Within r2SCAN molecular dynamics, one impact of a neutral 50 eV Ar atom on α-quartz SiO₂(0001) with 9.7 geminal silanols per nm², F-substituted at 9.7 OH sites per nm² (incidence normal to the surface, impact site 0.1 Å from the uppermost Si atom, passing 0.91 Å from F sitting 1.3 Å above the top and 0.10 Å from Si sitting at the top, target at 0 K) (remark: one trajectory, not a mean) is found to have a greatest recoil energy of any of the slab's F atoms of 18.38 eV.